Simulation summary

| formula | space group | system | theory | remark | result |
|---|---|---|---|---|---|
| Sr$_{2}$ZnCd$_{3}$Ge$_{2}$Si$_{2}$ | C2 | - | HISS | - | theoretical band gap 0.00 eV |
| SrNiH$_{6}$ | R$\bar{3}$m | - | MACE-MPA-0 (machine-learned potential) | - | volume 9.6 Å³ per atom |
| YCuS$_{2}$ | P2/m | - | PBEsol | - | hole mass (harmonic mean over directions) 0.445 m_e; shear modulus (Hill average) 37.28 GPa; Young's modulus (Hill average) 95.84 GPa; Poisson's ratio (Hill average) 0.286; longitudinal speed of sound in a polycrystal 5.208 km/s |
| La$_{2}$PtAu | P4/mmm | - | r2SCAN | - | formation energy -0.99 eV per atom |
| MnPd$_{8}$ | I4/mmm | - | MACE-MPA-0 (machine-learned potential) | - | shear modulus (Hill average) 49.99 GPa; Young's modulus (Hill average) 134.1 GPa; elastic constant C11 225.6 GPa; elastic constant C12 73.43 GPa; elastic constant C13 125.0 GPa; elastic constant C33 173.2 GPa |
| POFCl$_{2}$ | P2$_{1}$/c | under 4 GPa | G0W0+BSE | - | binding energy of the lowest direct exciton 2.421 eV; energy of the lowest bright exciton 7.303 eV; refractive index at 589 nm with excitons 1.685 |
| Hg$_{4}$S$_{2}$SeTe | I$\bar{4}$2m | - | PBEsol | without LO-TO splitting | highest zone-center phonon frequency 250 cm⁻¹ |
| CuAsTe | P$\bar{3}$m1 | - | r2SCAN | without LO-TO splitting | highest zone-center phonon frequency 242 cm⁻¹ |
| Al2SiSe | I-42d | - | LDA | without LO-TO splitting | highest zone-center phonon frequency 473 cm⁻¹ |
| CaBiAsO$_{6}$ | P312 | biaxially strained by +0.5% in the (11$\bar{2}$0) plane | r2SCAN | - | energy relative to the unstrained cell 0.340 meV/atom; mean in-plane stress, positive in tension 0.828 GPa |
| InSbTe$_{3}$ | Cmc2$_{1}$ | - | MS1 | doubtful: it includes the strain energy of another functional's geometry | formation energy -0.18 eV per atom |
| MgIn$_{2}$GeN$_{4}$ | Pm | - | PBEsol | - | shear modulus (Hill average) 60.88 GPa; Young's modulus (Hill average) 159.1 GPa; Poisson's ratio (Hill average) 0.307; longitudinal speed of sound in a polycrystal 6.134 km/s; transverse speed of sound in a polycrystal 3.238 km/s |